Computed values

1. ordered PbS$_{0.8}$Se$_{0.2}$ [C2/m], on the lattice of Ca5S4Se: HSE06 calculated smallest direct gap 0.208 eV
2. CsNaIn2O2 [Cm]: PBEsol volume 24 Å³/atom
3. Nb$_2$FePtSn$_2$ [I-42d], +1.5% biaxial strain in the (100) plane: PET-OMat-S (machine-learned potential) energy relative to the unstrained cell 6.990 meV/atom, mean in-plane stress, positive in tension 3.888 GPa
4. SrZnC$_2$O$_6$ [R-3]: r2SCAN+D3(BJ) mean electron mass 0.93 m_e
5. Ti$_4$Cr [I4/m], +3% biaxial strain in the (001) plane: HSE06 (remark: without LO-TO splitting) top optical phonon 290 cm-1
6. Mn$_4$Pd$_4$BiSb$_3$ [P-43m]: PET-OMat-S (machine-learned potential) lowest optical phonon at the zone centre (negative if imaginary) 74.52 cm⁻¹
7. V$_2$Rh$_3$ [Immm], at 12 GPa: r2SCAN volume 13 Å³/atom
8. YTa$_2$Si$_2$C [P4/mmm]: PBEsol+SOC calculated band gap 0.0 eV
9. Sc$_2$P [P4/nmm]: r2SCAN resistivity times mean free path, ρλ (along c) 83.02 10⁻¹⁶ Ω m²
10. K$_4$SnGeSe$_2$Te$_2$ [Pm]: r2SCAN static permittivity 13
11. CsKLi$_4$AsP [Pmm2], on the lattice of CsRbLi4AsP: PET-MAD-S 1.6+D3(BJ) (machine-learned potential) lowest optical phonon at the zone centre (negative if imaginary) 57.53 cm⁻¹
12. TiNbCAs [P6$_3$mc]: LDA volume 13 Å³/atom